First-principles data

When thermal ALD of Mo on Mo(110) from Mo(PhEt)2, then O2, then CH3OH (doses: 10 Pa for 2 s then 100 Pa for 10 s then 100 Pa for 10 s, with 5 s purges, PhEt: ethylbenzene) is calculated with a mean-field microkinetic model on RPBE//rev-vdW-DF2 (worse than guessing on published processes) (remark: this model missed its lab check; the model has no sink for the precursor's carbon, so any that stays limits growth; saturation is unsure, as dense layers rebuild the surface; no growth of Mo; that may be false, as this functional puts deposition too far uphill), the net Mo growth per cycle at 100 °C is 0.00 atoms/nm², the net Mo growth per cycle at 200 °C is 0.00 atoms/nm², the net Mo growth per cycle at 300 °C is 0.00 atoms/nm² and the net Mo growth per cycle at 400 °C is 0.00 atoms/nm².
We ran a mean-field microkinetic model on r²SCAN+rVV10//rev-vdW-DF2 (worse than guessing on published processes) on thermal MoSi$_{2}$ ALD (MoCl$_{5}$ → SiH$_{4}$) on the Si-terminated (10-11) face of hexagonal-phase MoSi$_{2}$ (doses: 10 Pa for 2 s then 100 Pa for 10 s, with 5 s purges) (remark: this model missed its lab check; some by-products' volatility is assumed; saturation is unsure, as dense layers rebuild the surface; no growth of MoSi2; that may be false, as this functional puts deposition too far uphill; the amount may depend on the film's assumed reach) and found that its net Mo growth per cycle at 200 °C is 0.00 atoms/nm², its net Si growth per cycle at 200 °C is -0.0073 atoms/nm², its net Mo growth per cycle at 300 °C is -0.061 atoms/nm² and its net Si growth per cycle at 300 °C is -0.12 atoms/nm².
When thermal ALD of Mo3Si on Si-terminated Mo3Si(110) from MoH2Cp2, then SiH2I2 (doses: 10 Pa for 2 s then 100 Pa for 10 s, with 5 s purges) is calculated with a mean-field microkinetic model on optB88-vdW//rev-vdW-DF2 (worse than guessing on published processes) (remark: this model missed its lab check; growth from the precursor alone may be false; the model has no sink for the precursor's carbon, so any that stays limits growth; some by-products' volatility is assumed; no growth of Mo3Si, with solid SiC favoured; that may be false, as this functional puts deposition too far uphill), the net Mo growth per cycle at 100 °C is 0.00 atoms/nm², the net Si growth per cycle at 100 °C is 0.00 atoms/nm², the net Mo growth per cycle at 200 °C is 0.00 atoms/nm², the net Si growth per cycle at 200 °C is 0.00 atoms/nm², the net Mo growth per cycle at 300 °C is 0.00 atoms/nm² and the net Si growth per cycle at 300 °C is 0.00 atoms/nm².